Computed values

Compound  Method  Remark  Schottky barrier to the conduction band [eV]  Schottky barrier to the valence band [eV]
PtTe/Si(111) metal-semiconductor junction  r2SCAN with HSE06 band edges  this method failed its lab check  0.65  0.47